DFT results

- Hf3Sn (Pm-3n): GGA-PBEsol density of states within about 0.2 eV of the Fermi level 1.186 states/eV per atom, shear modulus (Hill average) 43.54 GPa, Young's modulus (Hill average) 116.3 GPa, elastic constant C11 230.9 GPa, elastic constant C12 61.83 GPa, elastic constant C44 26.97 GPa
- K2MgCl2Br2 (No. 139): GGA-PBEsol volume 28.3 Å³/atom
- Fe5Co5PtNi (Imm2), +1% biaxial strain in the (001) plane: r²SCAN net magnetic moment 2.07 μB/atom
- CsLi3Ta4Se12 (No. 204): GGA-PBEsol (remark: without LO-TO splitting) highest zone-center phonon frequency 365 cm-1
- Cu2GaMnSe4 (No. 40): HSE (remark: not the ground state) net magnetic moment 0.60 μB/atom
- YScGa6 (No. 123): GGA-PBEsol theoretical band gap 0.00 eV
- CoPt6In (No. 123): PBEsol+DMFT (remark: not the ground state) largest lasting moment of a d shell in the paramagnet 1.655 μB, largest instantaneous moment of a d shell 1.914 μB, mass enhancement of the quasiparticles 2.432
- YInSe3 (No. 160): r²SCAN+D3(BJ) bulk modulus 35 GPa
- Ag2TeCl6 (No. 148), +1% biaxial strain in the (11-20) plane: r²SCAN+D3(BJ) energy relative to the unstrained cell 0.210 meV/atom, mean in-plane stress, positive in tension 0.258 GPa
- CeIrCoSi2 (No. 119): DFT-LDA theoretical band gap 0.00 eV
- Sc5SiSeS3 (No. 8): r²SCAN shortest distance from Si to its first shell of neighbours 2.584 Å, longest distance from Si to its first shell of neighbours 2.659 Å
- KAlTe2 (I4/mcm): r²SCAN formation energy -0.96 eV/atom
- TaMoSi2C4 (No. 156), at 6 GPa: GGA-PBEsol theoretical band gap 0.00 eV
- NbCu2 (P6/mmm): r²SCAN volume 13.5 Å³/atom
- Ba4YAsO8 (No. 65): r²SCAN formation energy -2.89 eV/atom
- C5H5BrClN (No. 29), at 1.5 GPa: r²SCAN+D3(BJ) mean electron effective mass 2.76 m_e
- Ba5Sb2OSe (No. 123): GGA-PBEsol mean electron effective mass 0.19 m_e
- C18H19F2FeN6O3S2 (No. 9): PBEsol+SOC net magnetic moment 0.02 μB/atom
- BaInAlO4 (I4mm): GGA-PBEsol theoretical band gap 1.04 eV
- ZnTiGeO5 (No. 15): GGA-PBEsol theoretical smallest direct gap 2.850 eV
- Rb2MgMnF6 (No. 225), spins alternating (001) planes: r²SCAN net magnetic moment 0.00 μB/atom
- ScBN2 (C2/m), -1% uniaxial strain along [100]: r²SCAN energy relative to the unstrained cell 1.061 meV/atom, uniaxial stress, positive in tension -3.683 GPa
- C6H4FNO2 (P-1), at 1.5 GPa: HSE06+D3 volume 9.4 Å³/atom
- CaLaAgS2Se (No. 63): HSE theoretical smallest direct gap 2.609 eV
- Sc3RhGaAl2SnGe (No. 46): HSE formation energy -0.88 eV/atom
- Zn4Pb3Se3Te4 (R3m), on the lattice of Zn4Hg3Se3Te4: HSE theoretical smallest direct gap 1.296 eV
- Ag2Co5Cu (No. 65): MS-B86bl density of states within about 0.2 eV of the Fermi level 0.579 states/eV per atom, spin polarisation near the Fermi level -53.28 %, largest spin moment on one atom 1.870 μB
- CuTaNbSb3 (No. 24): r²SCAN density of states within about 0.4 eV of the Fermi level 0.523 states/eV per atom
- CaNbVO6 (No. 2), P-1 order with 33% unlike pairs: r²SCAN median energy of the optical transitions 6.886 eV, energy relative to the Cm order -8.896 meV/atom
- LaCu6As2 (No. 123): r²SCAN volume 15.5 Å³/atom
- Ti3Mo5 (No. 123): r²SCAN volume 15.7 Å³/atom
- CdZn5S6 (R3), +1.5% uniaxial strain along [11-20]: r²SCAN volume 20.6 Å³/atom